Calculated properties

Formula; Space group; Theory; MLIP-only relaxed energy of the most stable alternative structure found minus that of the crystal [meV/atom]
rhombohedral SrCaC2O6; No. 148; the learned potential PET-MAD; 0.0